Simulation summary

Within v2-sregTM, Cd2Sn2STe3 (No. 99) is found to have a reflectance at 589 nm of 49.44 %, a refractive index at 193 nm of 1.198 and an extinction coefficient at 193 nm of 1.908.